Computed values

At the PBE0@PBE level, the (100) surface plane of tetragonal ordered Mg₀.₂Zn₀.₈S (space group I4̄) (12.8 Å film) shows an EA of 3.71 eV. At the HSE06 level, the (100) surface plane of tetragonal InAl₂Sb₃ (space group I4̄m2) (4.4 Å film) shows an EA of 3.51 eV. At the optB88-vdW level, the (010) surface plane of monoclinic ordered Sc₀.₇₅In₀.₂₅N (space group C2/m) (6.5 Å film) shows an EA of 3.20 eV. According to PBEsol, the (110) surface plane of thortveitite-type Cd₂As₂O₇ (space group C2/m) (16.4 Å film) has an EA of 5.42 eV.